DFT results

We ran LAK on r2SCAN geometries on an O atom (bonded to 1 In, 1 Ga and 1 Zn at 1.81 to 2.05 Å) in amorphous InGaZnO4 (cooled at 3 K/ps) (defect-free, quenched sample 3) (remark: such values missed their lab check; a learned potential made the glass) and found that its C_Q(¹⁷O) is 5.37 MHz.